Calculations on Pm on Ag's site in Ag2SiSe3 (space group P21/c) (site 4e at 0.27 0.54 0.76) with r2SCAN with HSE06 band edges (remark: further charges may be stable) yield a zero phonon line (hole capture at charge 0) of 1.36 eV, a relaxation energy (hole capture at charge 0) of 0.57 eV, a mean phonon energy (hole capture at charge 0) of 20 meV, a lower bound on the Huang Rhys factor (hole capture at charge 0) of 27.9, a classical barrier to nonradiative capture (hole capture at charge 0) of 0.27 eV and an emission peak if radiative (hole capture at charge 0) of 0.79 eV.
Calculations on interstitial S in Na3AsS3 (space group P213) with r2SCAN with HSE06 band edges (remark: further charges may be stable) yield a zero phonon line (electron capture at charge +1) of 2.91 eV, a relaxation energy (electron capture at charge +1) of 0.55 eV, a mean phonon energy (electron capture at charge +1) of 28 meV, a lower bound on the Huang Rhys factor (electron capture at charge +1) of 19.2, a classical barrier to nonradiative capture (electron capture at charge +1) of 2.56 eV and an emission peak if radiative (electron capture at charge +1) of 2.36 eV.
With r2SCAN with HSE06 band edges, we obtain for the Pr_K defect in rhombohedral K3MnCrO8 (space group #160) (Wyck. 3a, frac. coords. 0 0 0) (remark: further charges may be stable) a zero phonon line (hole capture at charge +1) of 0.51 eV, a relaxation energy (hole capture at charge +1) of 0.64 eV, a mean phonon energy (hole capture at charge +1) of 57 meV, a lower bound on the Huang Rhys factor (hole capture at charge +1) of 11.2 and a classical barrier to nonradiative capture (hole capture at charge +1) of 0.01 eV.
With r2SCAN with HSE06 band edges, we obtain for F on O's site in AlVO4 (space group P-1) (site 2i at 0.25 0.8 0.53) (remark: further charges may be stable) a zero phonon line (hole capture at charge 0) of 2.81 eV, a relaxation energy (hole capture at charge 0) of 1.05 eV, a mean phonon energy (hole capture at charge 0) of 84 meV, a lower bound on the Huang Rhys factor (hole capture at charge 0) of 12.4, a classical barrier to nonradiative capture (hole capture at charge 0) of 0.75 eV and an emission peak if radiative (hole capture at charge 0) of 1.77 eV.
With r2SCAN with HSE06 band edges, we obtain for the Ge_P defect in orthorhombic cadmium diphosphide (CdP2) (space group #33) (Wyck. 4a, frac. coords. 0.12 0.44 0.35) a zero phonon line (electron capture at charge 0) of 1.39 eV, a relaxation energy (electron capture at charge 0) of 0.17 eV, a mean phonon energy (electron capture at charge 0) of 22 meV, a lower bound on the Huang Rhys factor (electron capture at charge 0) of 7.7, a classical barrier to nonradiative capture (electron capture at charge 0) of 2.22 eV and an emission peak if radiative (electron capture at charge 0) of 1.22 eV.
With HSE06, we obtain for the Ni_W defect in 2H-tungsten diselenide (remark: further charges may be stable) a zero phonon line (electron capture at charge 0) of 0.88 eV, a relaxation energy (electron capture at charge 0) of 0.06 eV, an emission peak if radiative (electron capture at charge 0) of 0.81 eV and an emission width at 300 K (electron capture at charge 0) of 0.14 eV.
With r2SCAN with HSE06 band edges, we obtain for C on N's site in SrWON2 (space group P1) (site 1a at 1.0 0.03 0.5) a zero phonon line (electron capture at charge 0) of 0.71 eV, a relaxation energy (electron capture at charge 0) of 0.47 eV, a mean phonon energy (electron capture at charge 0) of 57 meV, a lower bound on the Huang Rhys factor (electron capture at charge 0) of 8.3 and a classical barrier to nonradiative capture (electron capture at charge 0) of 0.03 eV.
With r2SCAN with HSE06 band edges, we obtain for Mg on Al's site in SrAl4O7 (space group C2/c) (site 8f at 0.12 0.44 0.77) a zero phonon line (electron capture at charge 0) of 4.28 eV, a relaxation energy (electron capture at charge 0) of 1.40 eV, a mean phonon energy (electron capture at charge 0) of 70 meV, a lower bound on the Huang Rhys factor (electron capture at charge 0) of 20.1, a classical barrier to nonradiative capture (electron capture at charge 0) of 1.47 eV and an emission peak if radiative (electron capture at charge 0) of 2.88 eV.